| formula | space group | case | functional | remark | result |
|---|---|---|---|---|---|
| BrClGe | C2/m, no. 12 | - | HSE06 | - | calculated min. direct gap 3.386 eV |
| AlC2SbSc4 | P-6m2, no. 187 | - | PBEsol | - | density of electronic states g(E) within roughly 0.2 eV on either side of the Fermi level 0.498 states/eV per atom; G_VRH 60.56 GPa; Hill Young's modulus EH 150.8 GPa; elastic tensor component C11 188.7 GPa; elastic tensor component C12 68.52 GPa; elastic tensor component C13 46.24 GPa |
| GaInPSb | R3m, no. 160 | uniaxial strain ∥ [0001]: +1.2% | r2SCAN | without LO-TO splitting | top zone-centre optical mode 314 cm^-1 |
| InGaSSe | R3m | -3% biaxial strain in the (0001) plane, other dimensions held | PET-OMat-S+D3(BJ) (machine-learned potential) | - | elastic strain energy 16.02 meV atom⁻¹; average in-plane stress (σxx + σyy)/2 (tensile > 0) -3.646 GPa |
| ordered PtSe0.75S1.25 | Pm, no. 6 | - | HSE06+D3(BJ) | - | calculated Eg 0.71 eV |
| magnesium boron nitride (Mg3BN3) | P4/mmm, no. 123 | - | HISS | without LO-TO splitting | top zone-centre optical mode 1842 cm^-1 |
| Sc3Zn2Ga | P-3m1 | +1.6% biaxial strain in the (0001) plane | PBEsol | - | volume 18.5 Å3/atom |
| Ca4Ge3SiZn4 | Imm2, no. 44 | - | r2SCAN | - | density of electronic states g(E) within roughly 0.4 eV on either side of the Fermi level 0.231 states/eV per atom; maximum zone-centre vibrational frequency of the computational cell 325.3 cm^-1; energy relative to the composition-weighted average of CaZnSi and CaZnGe in their P63/mmc forms 0.248 meV atom⁻¹ |
| Ca4PbTe5 | I4/mmm, no. 139 | - | optB88-vdW | doubtful: it includes the strain energy of another functional's geometry | formation energy -1.49 eV/atom |
| HgMgSe2 | Cm | at 4 GPa | PBE0-1/3 | - | calculated min. direct gap 2.839 eV |
| AlBa4GaIn2O10 | Imm2, no. 44 | - | PBEsol | - | formation energy -2.44 eV/atom |
| ordered Mg0.5Cd0.5O | R3m, no. 160 | - | PBEsol | - | G_VRH 28.38 GPa; Hill Young's modulus EH 78.28 GPa; elastic tensor component C11 149.5 GPa; elastic tensor component C12 78.48 GPa; elastic tensor component C13 79.52 GPa |